First-principles data

PBEsol predicts that Ga$_3$Ru$_7$ (C2/m, #12) has a formation energy from the elements of 0.0 eV per atom.
PBEsol gives AsGdHgO (P4/nmm, #129) a formation energy from the elements of -1.6 eV per atom.
HSE06+D3(BJ) predicts that C9H8BrNS (P-1) (remark: doubtful: it includes the strain energy of another functional's geometry) has a formation energy from the elements of 0.0 eV per atom.
MS2 gives ordered Sn$_{1.5}$Si$_{1.5}$N$_4$ (C2, #5) (remark: doubtful: it includes the strain energy of another functional's geometry) a formation energy from the elements of -0.4 eV per atom.
PBEsol gives MnRh$_4$Zr$_5$ (P4/mmm, #123) a formation energy from the elements of -0.6 eV per atom.
PET-OMat-S (machine-learned potential) gives Mo3Rh (Pm-3n) a formation energy from the elements of 0.0 eV per atom.
TM gives SSe$_3$VW (P3m1, #156) (remark: doubtful: it includes the strain energy of another functional's geometry) a formation energy from the elements of -0.6 eV per atom.
LDA predicts that LaLu$_3$O$_9$Y$_2$ (Cm, #8) (remark: doubtful: it includes the strain energy of another functional's geometry) has a formation energy from the elements of -3.8 eV per atom.
LDA gives Pb3Hg3S2Se4 (Cm) (remark: doubtful: it includes the strain energy of another functional's geometry) a formation energy from the elements of -0.3 eV per atom.
LDA gives C7H4I2O (P21) (remark: doubtful: it includes the strain energy of another functional's geometry) a formation energy from the elements of -0.1 eV per atom.
HSE06 predicts that La2Pd4Ga3Si (P-4m2) has a formation energy from the elements of -1.0 eV per atom.
r2SCAN gives HfZr2NbO8 (I4/mmm) a formation energy from the elements of -3.5 eV per atom.